Calculated properties

crystal  case  theory  remark  reaction energy (each species adsorbed separately) [eV]
Ni(tmeda)Cl2* + Al* -> Ni(tmeda)Cl* + AlCl* on the (111) surface of nickel  tmeda: tetramethylethylenediamine  RPBE//rev-vdW-DF2  this method puts whole depositions too far uphill  -1.97
dissociation of adsorbed CH3CHCH into adsorbed CH3CCH and H on the Al/Ru-terminated RuAl(110) surface  -  rev-vdW-DF2  not checked against measurements  -0.76